First-principles data

compound	system	method	remark	computed mean energy of the lowest majority-spin impurity band in the gap (above the valence band edge) [eV]	computed bottom of the lowest majority-spin impurity band in the gap (above the valence band edge) [eV]	computed top of the lowest majority-spin impurity band in the gap (above the valence band edge) [eV]	filling of the lowest majority-spin impurity band in the gap [%]	share on Ga of the lowest majority-spin impurity band in the gap [%]	share on Ga's neighbors of the lowest majority-spin impurity band in the gap [%]
4H-SiC:Ga (P63mc, [Ga] = 3.0×10²¹ cm⁻³, 6.25% of C sites)	charge-neutral periodic doping, hexagonal site bonded to 4 silicon atoms, cell fixed to the undoped r2SCAN lattice, dopant site symmetry 3m, no spin-orbit interaction	r2SCAN	not checked against measurements; another form is close in energy, and other methods may prefer it; the valence band edge is ill-defined	0.87	0.45	2.31	97	33	27